Formula  Space group  Theory  Result
monoclinic TiCuS₂  Pm  r2SCAN+rVV10  volume 16.6 Å³ per atom
monoclinic WMn₂O₇  P2₁/c  r2SCAN+U+rVV10  largest atomic moment 2.55 μB; magnetisation 0.00 T; lead of parallel spins over the best other order -11 meV per magnetic atom